| compound | space group | method | lightness in the CIE L*a*b* color space | CIELAB red-green coordinate a* | CIELAB b* | C* |
|---|---|---|---|---|---|---|
| Al₄NiHf | Cmcm, no. 63 | r2SCAN meta-GGA | 82 | -1 | 0.00 | 1 |